DFT results

formula & system & theory & remark & result \\
\hline
polar orthorhombic (Pca21) HfO2 with Ba on 3.12% of the cation sites and compensating vacancies on 1.56% of the O sites & clamped to the polar phase's (001) plane at +2% biaxial strain, in its own lowest orientation, one quasi-random Hf31BaO63 cell & r²SCAN+rVV10 & not checked against measurements & relative energy with respect to the ferroelectric Pca2_1 film -16.8 meV per formula unit \\
an adlayer of acac on Ru(10-15) & 1.69 nm² cell, acac: acetylacetonate & rev-vdW-DF2 & - & Φ at 0.6 adsorbates per nm² 4.67 eV; average QTAIM (Bader) charge per adsorbate at 0.6 nm⁻² -0.77 e; Φ at 1.2 adsorbates per nm² 4.25 eV; average QTAIM (Bader) charge per adsorbate at 1.2 nm⁻² -0.74 e; Φ at 1.8 adsorbates per nm² 4.04 eV; average QTAIM (Bader) charge per adsorbate at 1.8 nm⁻² -0.79 e \\
Ir(CH₂CHCH₂)(CH₂CCH₂)(ads) → Ir(CH₂CHCH₂)(ads) + CH₂CCH₂(ads) on Ir(211) & - & optB88-vdW//rev-vdW-DF2 & this method puts whole depositions too far uphill & reaction energy at infinite separation of the adsorbed species -0.22 eV \\
MgCl2(10-14) & reaction Mg(CO)* + CO(g) → Mg(CO)2* at a top Mg atom (originally bonded to 5 Cl), 1.56 nm² cell & ωB97M-V//r²SCAN+rVV10 & not checked against measurements; a state may be metastable & energy change on ligand uptake 0.47 eV \\